According to DD-PBE0 on HSE06 geometries, a nearest-neighbor Va(O)–F(O) pair in α-Al₂O₃ in R3̄c, rhombohedral (charge 0, spin 1/2, about C1 symmetry, nucleus: Al with 5 O at 1.88 to 2.01 Å, 2.71 Å from the atom with the most spin) has a ²⁷Al C_Q of -6.61 MHz and a Voronoi atomic spin population ρ of 0.187 electrons.

At the B2GP-PLYP-D3(BJ)//ωB97X-D3(BJ) level, the gas-phase dissociation Al(O2CH)3 → Al(O2CH)2 + O2CH (remark: not checked against measurements) shows a BDE at 0 K of 6.13 eV.

According to PBEsol ΔSCF on r2SCAN+rVV10 geometries, a surface Hf atom (bonded to 6 O, and to O of the adsorbate; 1.1 Å below the adsorbate-free surface's top heavy atom) beside reacted acetic acid (split into C2H3O2 (on Hf) and H (on O)) on hydroxylated monoclinic HfO2(001), with 7.6 bridging OH per nm² (coverage 0.95 per nm²) (remark: its lab check passed, but had no case like this; its calibration, in a metal, may not carry over; other products may be lower; less sure for a transition metal in a compound) has a Hf 4f7/2 binding energy (referenced to the vacuum level of the adsorbate-free surface, calibrated to one measured line) of 21.35 eV.

According to DFT-HSE06, interstitial Cu in wurtzite BeO in P63mc (remark: a lower state may be missing; the carriers may be the host's own; less sure for a partly filled d or f shell; the host's gap may be too narrow; this method missed its lab check) has an ε(+2/+1) − E_v of 2.11 eV, an E_c − ε(+2/+1) of 7.45 eV, an ε(+1/−1) − E_v of 7.32 eV and an E_c − ε(+1/−1) of 2.24 eV.

According to PBEsol on rescaled r2SCAN geometries, a suspended (110)-oriented film, 1.12 nm in thickness, of Mo in Im3̄m, cubic (thickness: 5 atomic layers, top-side adsorbate: ordered H at 7.1 atoms/nm², temperature: 300 K, transport direction: [001]) (remark: not checked against measurements) has a Sharvin conductance per width G_Sh/W at a Fermi-level offset of -0.2 eV of 16.4 G₀/nm, a Sharvin conductance per width G_Sh/W at a Fermi-level offset of -0.1 eV of 16.4 G₀/nm, a Sharvin conductance per width G_Sh/W at a Fermi-level offset of +0.1 eV of 18.2 G₀/nm and a Sharvin conductance per width G_Sh/W at a Fermi-level offset of +0.2 eV of 19.5 G₀/nm.

According to PBE0-D3(BJ)//ωB97X-D3(BJ), the gas-phase dissociative ionization e⁻ + SiMe3(tBu) → SiMe3⁺ + tBu + 2 e⁻ (remark: not checked against measurements) has a thermodynamic energy threshold E_thr at 0 K of 9.51 eV.

According to B2GP-PLYP-D3(BJ)//ωB97X-D3(BJ), the gas-phase ion-pair formation e⁻ + Htfac → CF3C(OH)CHC(O)CH2⁺ (rearranged) + H⁻ + e⁻ (parent molecule: trifluoroacetylacetone (enol)) (remark: not checked against measurements) has a thermodynamic energy threshold E_thr at 0 K of 11.78 eV.

According to DFT-r2SCAN, one H atom captured by the C monovacancy in CTi in Fm3̄m, cubic (H in 6-fold Ti coordination) (remark: rough, from a coarse k-mesh) has a relaxation volume of 0.0 Å^3.

According to DFT-PBEsol, Cu(Ni) in MnP-type NiSi (remark: not checked against measurements) has a hydrostatic strain-induced shift in formation energy at ΔV/V = -1.5% of 37 meV, a hydrostatic strain-induced shift in formation energy at ΔV/V = +1.5% of -37 meV, an E_f(ε) − E_f(0) for biaxial strain ε = -2% in the (001) plane of 93 meV, an E_f(ε) − E_f(0) for biaxial strain ε = +2% in the (001) plane of -83 meV, a strain-induced shift in formation energy, uniaxial stress along [100], ε = -1% of 3 meV and a strain-induced shift in formation energy, uniaxial stress along [100], ε = +1% of -5 meV.

According to r2SCAN+rVV10, the reaction C2H3O2* → C2H3O* + O* at a full inhibitor layer of acetic acid (bound by AcOH → C2H3O2* + ½ H2; 5.6 per nm²) on bare TiN(100) (1.78 nm² cell) has a d_TS(C–O) of the bond cleaved in the reaction of 1.86 Å and a minimum possible magnitude of the transition state's imaginary frequency of 317 cm⁻¹.

According to r2SCAN-D4//ωB97X-D3(BJ), gaseous Ru(Me-amd)2(CO) (name: carbonylbis(N,N'-dimethylacetamidinato)ruthenium) (remark: not checked against measurements) has an ionization energy without geometry relaxation of 6.17 eV, an adiabatic ionization energy of 6.08 eV, an adiabatic EA (anion rearranges during geometry optimization) of 0.89 eV and a VDE of the rearranged anion of 2.00 eV.

At the DFT-r2SCAN level, Hf₀.₅Zr₀.₅O₂ in the tetragonal P42/nmc structure with La replacing 3.12% of the cations and F replacing 1.56% of the anions (fully relaxed Zr₁₆Hf₁₅LaO₆₃F supercell, one special quasi-random structure) (remark: not checked against measurements) shows a mean high-frequency relative permittivity of 4.85.

According to DD-r2SCAN, Nᵢ in β-N₄Si₃ (total spin moment of 1 μB in the +2 charge state and 0 μB in the +1 charge state) (remark: from an extrapolated curve; such values missed their lab check) has a Franck–Condon energy E_FC in final charge state +2, from the ground-state geometry of initial charge state +1 of 1.52 eV and a HR factor, q = +2, starting at the q = +1 geometry of 33.

At the ωB97M-V//ωB97X-D3(BJ) level, gaseous YMeCl2 (name: dichloro(methyl)yttrium) (remark: not checked against measurements) shows an ionization energy without geometry relaxation of 9.59 eV, an adiabatic ionization energy of 8.64 eV, an E(neutral) − E(anion) with both at the neutral equilibrium geometry of 0.99 eV, an AEA of 1.13 eV and an E(neutral) − E(anion) at the anion's equilibrium geometry of 1.28 eV.

According to r2SCAN+rVV10, wurtzite AlN with 4.17% Er on the cation sublattice (zero pressure, single Al₄₆Er₂N₄₈ SQS realization, uniform (no nucleation or domain walls) switching through the layered hexagonal structure) (remark: not checked against measurements) has an energy barrier to polarisation reversal, ΔE_b of 223.6 meV per formula unit, an energy difference between the reversed and initial states at fixed dopant positions of 0.0 meV per formula unit and a half of the polarisation reversal 2P_s along the c-axis of 131.8 μC/cm2.

According to RPBE, W(Al) in B2 AlRu (remark: not checked against measurements) has a diagonal component of the isotropic elastic dipole tensor, P_11 = P_22 = P_33 (positive for lattice expansion) of 3.7 eV.

At the r2SCAN+rVV10 level, polar o-phase ZrO₂:Ce (12.5% of cations) with the Ce atoms clustered on neighbouring sites (zero stress, Zr₂₈Ce₄O₆₄ supercell, single domain, axis 1 ∥ long axis, axis 3 ∥ P (fluorite reference)) (remark: not checked against measurements) shows a d33 of -3.3 pm/V, a d31 of -1.9 pm/V, a d32 of -3.1 pm/V, a d15 of -2.1 pm/V, a d24 of 8.9 pm/V and an effective piezoelectric coefficient d33,f of a clamped film along c of -4.97 pm/V.

At the r2SCAN+rVV10 level, Ag (single atom) / free-standing pristine 1L 1T-ZrS₂ (where the atom settles on the sheet) shows an atoms-in-molecules (AIM) charge on Ag of 0.51 e, a shortest Ag–S distance d_min of 2.48 Å and a shortest Ag–Zr distance d_min of 3.38 Å.

According to transition-state theory on rev-vdW-DF2//r2SCAN+rVV10, the reaction Ru(EtCp)2 → C14H17Ru* + H* (by C-H scission; Ru(EtCp)2 = bis(ethylcyclopentadienyl)ruthenium) at a full inhibitor layer of (dimethylamino)trimethylsilane (bound by SiMe3(NMe2) → SiC5H14N* + ½ H2; 2.0 per nm²), less one molecule per cell, on bare W(110) slab (1.48 nm² supercell, gas pressure 10 Pa) (remark: not checked against measurements; other bonds change too; with estimated vibrations) has a base-10 logarithm of the per-site net rate in s⁻¹ at 150 °C, assuming no competing reactions of 4.2, a base-10 logarithm of the per-site net rate in s⁻¹ at 250 °C, assuming no competing reactions of 4.1 and a base-10 logarithm of the per-site net rate in s⁻¹ at 350 °C, assuming no competing reactions of 4.1.

At the LC-ωPBE-D3(BJ)/SMD//B3LYP-D4 level, the wet-etch step in which aqueous HF₂⁻ breaks the SiF-Si bond at a Si(111)-like corner of the H-capped Si10 cage (with 3 extra explicit water molecules and 1 M etchant, via an associative route) (remark: this method missed its lab check; no saddle was found, so a constrained structure stands in for it) shows a G_rel of the second TS (Si–Si bond rupture, 25 °C, zero at the isolated reactants) of 102.4 kJ mol⁻¹.

At the r2SCAN+rVV10 level, AlCl₃* on rutile TiO₂(110) fluorinated with 5.2 on-top and 5.2 bridging F per nm² (0.87 intact molecules per nm²) (remark: not checked against measurements; the gap nearly closes, so it's sensitive to the cell and method; depends on the slab's thickness; the surface is metastable, as it has a lower form) shows an adsorption energy relative to ½ Al₂Cl₆ of -0.41 eV.

According to ωB97M-V//PBE0-D3(BJ), the gas-phase reaction WCl5(OiPr) → WCl5 + OiPr (remark: not checked against measurements; unsure, as CCSD(T) disagrees; spin-orbit coupling is treated only roughly) has a BDE_298 of 258.4 kJ mol⁻¹, a Gibbs free energy change of the reaction at 298 K and 1 bar of 205 kJ mol⁻¹, a Gibbs free energy change of the reaction at 500 K and 1 bar of 168 kJ mol⁻¹ and a Gibbs free energy change of the reaction at 700 K and 1 bar of 130 kJ mol⁻¹.

According to DFT (LDA), perovskite SrTiO3 with 1 Y for Ti and 1 Ta for Ti in 8 formula units (lowest arrangement found, stress-free, space group P1, pseudocubic axes a ≤ b ≤ c) (remark: the same calculation in r2SCAN+rVV10 missed its lab check; the cell is polar, so this may be a frozen ferroelectric's response; omits the quantum motion that keeps real SrTiO3 non-polar) has a polar soft-mode frequency ω_SM along a of 60 cm⁻¹, a soft phonon frequency for polarization along b of 198 cm⁻¹, a polar soft-mode frequency ω_SM along c of 153 cm⁻¹, a soft-mode fraction of the ionic dielectric constant along a of 0.14, a soft-mode fraction of the ionic dielectric tensor component ε_ion,bb of 0.23 and a fraction of the c-axis ionic permittivity due to the soft mode of 0.19.

According to RPBE//r2SCAN+rVV10, the etch step *AlF + *NH + HF(g) + HF(g) → *AlF-F + *NH-H + HF(g) (HF splitting its H-F bond over AlF and NH, with a second HF as the proton's relay) on F/H-terminated AlN(101̄0) (one F per surface Al, one H per surface N) (simulation cell of 0.93 nm²) (remark: not checked against measurements; a better way to the gas may need less) has a desorption energy of the gas-phase product of 0.21 eV.